Simulation summary

When GaB2N2P in I-4m2 is calculated with PBEsol on HSE06 bands with spin–orbit coupling, the electron mobility averaged over all directions at 300 K is 238.4 cm²/(V s), the μe,ab (300 K) is 344.4 cm²/(V s), the c-axis electron mobility at 300 K is 26.40 cm²/(V s), the directionally averaged hole mobility at 300 K is 223.9 cm²/(V s), the basal-plane hole mobility at 300 K is 264.9 cm²/(V s) and the μh (∥ c, 300 K) is 141.9 cm²/(V s).
In the lab, SiC (3C, F-43m) shows a hole mobility of 0.005 m²/(V s), or 50 cm²/(V s) (300 K, undoped). In the lab, unstrained SiC (3C, F-43m) shows an electron mobility of 1000 cm²/(V s) (300 K, Hall mobility). We ran PBEsol on HSE06 bands with spin–orbit coupling on 3C-silicon carbide (-2% axial strain in the [110] direction) and found that its electron mobility averaged over all directions at 300 K is 2376 cm²/(V s), its μe along the stress axis at 300 K is 2027 cm²/(V s), its mean electron mobility transverse to the applied stress at 300 K is 2550 cm²/(V s), its directionally averaged hole mobility at 300 K is 374.0 cm²/(V s), its longitudinal hole mobility μh (along the stress, T = 300 K) is 784.0 cm²/(V s) and its mean transverse hole mobility μh (⊥ loading axis, T = 300 K) is 169.0 cm²/(V s).